Computed values

Cu4Zn5 in I4/mmm (+1% biaxial strain in the (001) plane) was studied in DFT (PBEsol) (remark: doubtful), where its elastic strain energy equals 0.367 meV/atom.
Within DFT (PBEsol), trigonal Ba3Mn2FeO9 in P3m1, No. 156 (+1.5% biaxial strain in the (0001) plane) is found to have a magnetization M of 0.3 μB/atom.
trigonal In4B2N5As in P3m1, No. 156 was studied in MACE-MPA-0 (machine-learned potential) (remark: doubtful: it includes the strain energy of another functional's geometry), where its formation energy from the elements equals 0.3 eV/atom.
Within PBEsol+SOC, tetragonal SnTe in I4/mmm, No. 139 (remark: doubtful: it includes the strain energy of another functional's geometry) is found to have a formation energy from the elements of -0.2 eV/atom. Experiment gives SnTe (Fm-3m) a formation enthalpy of -60.7 kJ/mol (298 K).